First-principles data

Within rMS-RPBEl, CdHgZn₂S₄ (I4̄, no. 82) is found to have an enthalpy of formation of -0.49 eV atom⁻¹.
Sr₂Bi₂O₅ (Pnma, no. 62) was studied in DFT-r2SCAN, where its enthalpy of formation equals -2.16 eV atom⁻¹.
Li₂MgSnSe₄ (Pc, no. 7) was studied in SevenNet-0 (machine-learned potential), where its enthalpy of formation equals -0.95 eV atom⁻¹.
HfTi₃Cr₂Si₄ (Amm2, no. 38) was studied in DFT-PBEsol, where its enthalpy of formation equals -0.67 eV atom⁻¹.
TaTi3Mo2Pt2 (I4mm) was studied in DFT-PBEsol, where its enthalpy of formation equals -0.57 eV atom⁻¹.
Within r2SCAN+rVV10+SOC, HfAuN (R3̄m, no. 166) (remark: doubtful: it includes the strain energy of another functional's geometry) is found to have an enthalpy of formation of -1.22 eV atom⁻¹.
Tl2HfCl4IBr (Cm) was studied in WC (remark: doubtful: it includes the strain energy of another functional's geometry), where its enthalpy of formation equals -1.41 eV atom⁻¹.
Nb₂Pd₂SiGe (Pmn2₁, no. 31) was studied in MS1 (remark: doubtful: it includes the strain energy of another functional's geometry), where its enthalpy of formation equals -0.66 eV atom⁻¹.
Pd2S3 (Pmmn) was studied in DFT-r2SCAN (remark: doubtful: it includes the strain energy of another functional's geometry), where its enthalpy of formation equals -0.35 eV atom⁻¹.
Within vdW-DF2, Sb₃AsS₆ (Pmc2₁, no. 26) is found to have an enthalpy of formation of -0.34 eV atom⁻¹.
Pd5AuCu4 (Amm2) was studied in DFT-HSE06, where its enthalpy of formation equals -0.19 eV atom⁻¹.
HfTaNb2Ni4Si8 (I4mm) was studied in DFT-PBEsol, where its enthalpy of formation equals -0.65 eV atom⁻¹.